Relaxed structures from a DFT study of the aqueous cleavage of the Al-As bond of AlCl2(H2O)-AsH2 (a cluster model of AlAs) by HCl; 3 further explicit waters, its parts already together

They can include metastable forms and fragments. Learned potentials proposed many of the starting structures.

The reactants' complex (1 Al, 1 As, 3 Cl, 11 H and 4 O atoms, singlet), relaxed in B3LYP-D4 in a continuum of water:
20
pbc="F F F"
O -1.333 -0.954 0.838
Al -2.357 0.299 -0.066
Cl -2.839 1.742 1.484
Cl -4.135 -0.809 -0.638
As -1.002 1.243 -1.862
Cl 0.34 -2.865 -0.771
O 2.335 1.134 -1.236
O 2.169 -0.81 0.371
O 0.631 -0.016 2.36
H -0.851 -1.645 0.28
H -0.653 -0.603 1.488
H -2.003 2.31 -2.287
H -1.439 0.249 -2.93
H 0.79 -0.42 3.229
H 1.416 1.309 -1.547
H 2.84 0.916 -2.036
H 1.59 -1.53 -0.055
H 2.252 -0.02 -0.308
H 0.594 0.943 2.514
H 1.656 -0.473 1.171

The products' complex (1 Al, 1 As, 3 Cl, 11 H and 4 O atoms, singlet), relaxed in B3LYP-D4 in a continuum of water:
20
pbc="F F F"
O 0.976 -1.194 0.688
Al 1.789 -0.156 1.913
Cl 0.548 -0.202 3.671
Cl 1.979 1.849 1.148
As -1.954 2.312 1.169
Cl 3.727 -1.024 2.274
O -0.797 -0.983 -2.644
O 1.762 -1.535 -1.733
O -1.473 -0.937 0.056
H -0.038 -1.092 0.505
H -1.427 2.697 2.544
H -1.269 3.475 0.464
H -3.27 3.058 1.347
H 2.392 -0.867 -2.046
H -1.218 -1.659 -3.199
H -0.919 -0.15 -3.129
H 1.391 -1.331 -0.239
H 0.908 -1.322 -2.18
H -1.738 -0.03 0.316
H -1.367 -0.909 -0.924

An intermediate (1 Al, 1 As, 3 Cl, 11 H and 4 O atoms, singlet), relaxed in B3LYP-D4 in a continuum of water:
20
pbc="F F F"
O 0.202 0.553 1.219
Al -0.883 0.398 -0.39
Cl -1.924 0.191 -2.39
Cl -2.477 1.642 0.637
As 0.244 2.684 -1.215
Cl 2.713 -1.149 1.028
O 0.123 -2.914 1.397
O -1.533 -1.28 0.256
O 0.686 -0.517 -1.149
H -0.25 0.555 2.079
H 1.052 0.04 1.32
H 0.895 3.589 -0.197
H -0.654 3.695 -1.882
H 1.354 2.657 -2.239
H -0.071 -3.022 2.342
H 1.001 -2.466 1.364
H -2.094 -1.794 -0.348
H -0.894 -1.929 0.713
H 1.458 -0.753 -0.562
H 1.053 -0.179 -1.983

An intermediate (1 Al, 1 As, 3 Cl, 11 H and 4 O atoms, singlet), relaxed in B3LYP-D4 in a continuum of water:
20
pbc="F F F"
O -1.674 1.159 0.121
Al -1.092 -0.67 0.005
Cl -0.025 -0.365 -2.022
Cl -1.756 -1.159 2.176
As -0.248 -3.233 -0.105
Cl -3.071 -1.31 -0.924
O 0.606 -0.191 0.821
O 0.025 3.089 -0.223
O 2.294 1.505 -0.35
H -2.476 1.376 -0.382
H -1.013 1.921 -0.008
H -1.067 -4.299 0.585
H -0.095 -3.913 -1.446
H 0.066 3.68 0.546
H 0.591 -0.001 1.773
H 1.265 0.421 0.384
H 0.906 2.652 -0.264
H 2.527 1.221 -1.25
H 1.102 -3.593 0.473
H 3.135 1.708 0.09

A reactant or product on its own (1 Al, 3 Cl, 2 H and 1 O atoms, singlet), relaxed in B3LYP-D4 in a continuum of water:
7
pbc="F F F"
O 0.241 0.049 -1.141
Al -0.052 0.01 0.698
Cl 0.041 2.061 1.299
Cl 1.551 -1.177 1.472
Cl -1.972 -0.865 1.056
H -0.213 0.684 -1.727
H 0.404 -0.762 -1.659
